{"compound": "amorphous InGaZnO4", "system": "O atom (bonded to 2 In, 1 Ga and 1 Zn; 3.77 Å from the defect) at interstitial H (charge -1; as H on metal; nearest metals Zn at 1.6 Å, Zn at 1.7 Å, Ga at 2.5 Å, Ga at 2.8 Å and In at 3.5 Å)", "method": "r2SCAN", "remark": "not checked against measurements; a learned potential made the glass; usually not the lowest form at this charge; includes a lasting rearrangement of the glass; without the cell's charged background, about 0.2 eV higher per unit of positive charge; with the core hole its sign may differ", "initial-state O 1s binding-energy shift (relative to its element's mean in the defect-free film) [eV]": 0.18, "initial-state O 1s binding-energy shift (relative to the same atom without the defect) [eV]": -0.39}
{"compound": "amorphous oxide with a metal composition of In:Ga:Zn = 1:1:4", "system": "O atom (bonded to 4 Zn; to 3 Zn without the defect; 3.00 Å from the defect) at interstitial H (charge -1; as H on metal; nearest metals Ga at 1.5 Å, In at 2.3 Å, Zn at 2.5 Å, Zn at 2.5 Å and Zn at 3.1 Å)", "method": "r2SCAN", "remark": "not checked against measurements; a learned potential made the glass; usually not the lowest form at this charge; includes a lasting rearrangement of the glass; without the cell's charged background, about 0.2 eV higher per unit of positive charge; with the core hole its sign may differ", "initial-state O 1s binding-energy shift (relative to its element's mean in the defect-free film) [eV]": 0.06, "initial-state O 1s binding-energy shift (relative to the same atom without the defect) [eV]": 0.33}